Simulation summary

| crystal | space group | case | functional | remark | energy relative to the P3m1 ordering with 50% unlike pairs [meV per atom] |
|---|---|---|---|---|---|
| trigonal ordered PdTeSe₀.₅S₀.₅ | P3m1 | 38% unlike-species pairs, P3m1 ordering | PET-OMat-S (machine-learned potential) | doubtful: it includes the strain energy of another functional's geometry | 12.18 |
| hexagonal TiSi₃O₈ | P-6m2 | 30% unlike-species pairs, P-6m2 ordering | GGA-PBE | doubtful: it includes the strain energy of another functional's geometry | 1.778 |